formula, space group, system, method, remark, substitution energy [eV]
tetragonal Y2Pd9Te, "P4/mmm, No. 123", "point defect Zr_Y, 1 out of 4", PET-OMAD-S (machine-learned potential), -, -0.10
orthorhombic In5GaSb6, "Pmm2, No. 25", "point defect Pb_In (site 1 of 3), 1 out of 20", DFT-PBEsol, doubtful, 0.73
monoclinic NbTe4, "C2/c, No. 15", "point defect Fe_Nb, 1 out of 6", PET-OMat-S (machine-learned potential), -, 2.44
Hf3TiSe4Te4, P3m1, "P substituting for Se (site 3 of 4), 1 in 12", r²SCAN+D3(BJ), -, 1.54
orthorhombic Pd5Cu2Sb, "Fmmm, No. 69", "point defect Ga_Sb, 1 out of 4", DFT (r2SCAN), -, -0.25
tetragonal Cu3AsS4, "I-42m, No. 121", "point defect Bi_S, 1 out of 16", DFT-PBEsol, -, 1.45
orthorhombic Mg14ZrAl, "Amm2, No. 38", "point defect Au_Mg (site 5 of 7), 1 out of 28", DFT-PBEsol, -, -1.17
enargite-type Cu3SbS4, -, "point defect Li_Cu (site 1 of 2), 1 out of 12", hybrid DFT (HSE06), -, -1.67
wurtz-stannite MgCu2SiSe4, -, "point defect Au_Si, 1 out of 4", DFT-PBEsol, -, 2.36
NaSnBr3, -, "point defect S_Br (next to 3 Na and 3 Sn) in a sheet, 1 out of 12", DFT (r2SCAN), -, 1.81
hexagonal MoN, "P63/mmc, No. 194", "point defect Sr_Mo (site 1 of 2), 1 out of 16", DFT (r2SCAN), -, 1.61
trigonal TaPt3Se8, "P-3m1, No. 164", "point defect Cl_Se (site 2 of 4), 1 out of 24", DFT (LDA), doubtful: it includes the strain energy of another functional's geometry, 0.07
Ga3PSb2, R3, "In substituting for Ga (site 3 of 4), 1 in 24", AM05, doubtful: it includes the strain energy of another functional's geometry, 0.43
Ca2Pd3Al4Ge, P-4m2, "Y substituting for Ca, 1 in 8", hybrid DFT (HSE06), -, -0.73
CaCuF5, C2/c, "Sc substituting for Ca, 1 in 4", DFT (r2SCAN), not the ground state, -3.46
hexagonal Co5Ge3, "P63/mcm, No. 193", "point defect Pb_Ge, 1 out of 12", DFT (r2SCAN), -, 1.84